First-principles data

At the HSE06 level, a neutral Sb vacancy in ilmenite NaSbO3 (R-3) (40-atom cell) shows a theoretical maximum bandgap in the neighbourhood of the Fermi energy of 1.283 eV, a theoretical ε(lowest unoccupied) − ε(highest occupied) of 1.262 eV, a cell spin magnetic moment of 5 μB and a highest spin magnetic moment among all atomic sites of 0.678 μB. In experiments on undoped NaSbO3 (ilmenite, R-3), the band gap is 3.6 eV.

According to PBEsol, a neutral Sb interstitial in K2Sb2ZrS6 (P-3) (33-atom cell, from the pure elements) (remark: doubtful) has a ΔEf of 2.16 eV.

At the PBE level, a thin (100)-oriented layer of titanium iridium oxide TiIrO4 (~10 Å slab cut parallel to {110} of the tetragonal parent structure, with S occupying the outermost O sites) shows an average DOS within approximately ±0.2 eV of the Fermi level of 0.611 states/eV per atom.

According to r2SCAN+rVV10, a nanosheet of AsNbS4 (No. 8) (2L) (remark: doubtful) has a vacuum work function of 5.90 eV.

At the r2SCAN level, a (100) slab of In5As3Sb2 (No. 119) (slab thickness = 6.7 Å) shows a CBM depth below vacuum of 4.39 eV.

At the LDA level, a (100) slab of monoclinic cobalt monogermanide (slab thickness = 16.9 Å) shows a surface formation energy of 2.17 J m⁻².

At the PBEsol level, a neutral missing aluminum atom (site 2 of 2) in indium gallium aluminum nitride InGaAl2N4 (No. 6) (32-atom cell, chemical potentials of the pure elements) shows a ΔEf of 9.06 eV.

According to PET-MAD-S 1.6 (machine-learned potential), the (11-20) surface of InGaN2 (R3m) (10.1 Å film) has a surface formation energy of 1.44 J m⁻².

According to optB86b-vdW, substitutional gallium in germanium-IV (1 out of 32) has an average DOS within approximately ±0.4 eV of the Fermi level of 0.169 states/eV per atom.

According to LDA, the (100) surface of CoP (Pnma) (10.0 Å film) (remark: doubtful: it includes the strain energy of another functional's geometry) has a surface formation energy of 2.50 J m⁻².

At the PBE level, the (001) surface of rock-salt NaF (Fm-3m) (6.8 Å film) shows a CBM depth below vacuum of 1.01 eV.

According to SevenNet-0 (machine-learned potential), the niobium tungsten sulfide NbWS4 (No. 8) (remark: doubtful: it includes the strain energy of another functional's geometry) has a formation energy of -0.91 eV per atom.

According to HSE06, a (11-20) slab of In2Ga2P3As (No. 160) (slab thickness = 8.2 Å) has a CBM depth below vacuum of 3.61 eV.

At the PBEsol level, the (11-20) surface of GeSi3 (R3m) (15.5 Å film, hydrogen-capped) shows a theoretical direct gap Eg,dir of 0.715 eV.

According to MACE-MPA-0 (machine-learned potential), intermetallic IrPd3 (No. 11) has a G_VRH of 76.65 GPa and an aggregate Young's modulus Y (VRH) of 203.7 GPa.

At the EAM (force field) level, B2 cobalt aluminide (No. 221) shows an atomic volume of 10.9 Å^3/atom.

According to r2SCAN, the (001) surface of V4GaS8 (F-43m) (9.6 Å film) has an average DOS within approximately ±0.2 eV of the Fermi level of 0.140 states/eV per atom, a spin polarization near EF of -80.55 % and a highest spin magnetic moment among all atomic sites of 1.456 μB.

At the PBE level, La2CrAlO6 (R-3) shows a highest spin magnetic moment among all atomic sites of 2.322 μB.

According to PBEsol, In10Sb3PAs6 (No. 1) has a ρ_calc of 5.560 g/cm³, a ⟨dNN⟩ of 2.649 angstrom, a unit-cell parameter a of 6.219 angstrom, a unit-cell parameter b of 9.783 angstrom, a lattice parameter c of 9.789 angstrom and a mean bond length at the P site for 4-fold coordination of 2.584 angstrom.

At the PBE level, Si3Ge3N8 (No. 5) shows an electron band mass of 0.37 m_0.

According to PBEsol, YBi3Se4 (Pm-3m) has a formation energy of -0.51 eV per atom.

At the PBEsol level, the lithium zinc manganese oxide LiZn2Mn3O8 (No. 160) shows a net spin moment of 0.57 Bohr magnetons per atom.

According to LDA, ScInGaAl2N5 (No. 8) (remark: doubtful: it includes the strain energy of another functional's geometry) has a mixing enthalpy with respect to Imm2 In2GaAl2N5 and Imm2 Sc2GaAl2N5 of -4.887 meV/atom.

According to PBE, the (001) surface of Ni2PdSb4 (C2/m) (15.9 Å film) has an average DOS within approximately ±0.2 eV of the Fermi level of 0.519 states/eV per atom.